interstitial O in amorphous In-Ga-Zn oxide (In:Ga:Zn = 1:3:6)
functional: DD-PBE0
remark: a learned potential made the glass; not checked against measurements, and a related check on crystals missed
intersite standard deviation of the height of the (0/-2) level above the top of the valence band: 0.19 eV

oxygen vacancy in amorphous indium–tungsten oxide (In:W atomic ratio 14:1)
functional: HSE
remark: a learned potential made the glass; not checked against measurements; the RPA puts such levels lower in energy; single trapped electrons weren't searched, and may be lower in hybrids; some of its traps are shallow in r2SCAN, and may ionise in a larger cell; leaves out sites that trap nothing; at some sites another trap is over 1 eV lower
σ of ε(+2/0) over sites: 0.57 eV
σ of ε(+2/0) over sites, after any downhill hop at each charge: 0.49 eV
inter-site standard deviation of the ε(+2/0) transition level, same-site charge states: 0.29 eV